Computed values

hexagonal O13Sr5V3 (space group P63/m, hexagonal)
functional: r2SCAN
net magnetic moment: 0.00 μB/atom

triclinic F6FeLiYb (space group P-1, triclinic)
functional: r2SCAN+U
net magnetic moment: 0.00 μB/atom

Cs2Rb3F6 (space group C2/m)
functional: r2SCAN
net magnetic moment: 0.09 μB/atom

monoclinic Br6LiW (space group C2/m, monoclinic)
functional: r2SCAN+U+rVV10
net magnetic moment: 0.00 μB/atom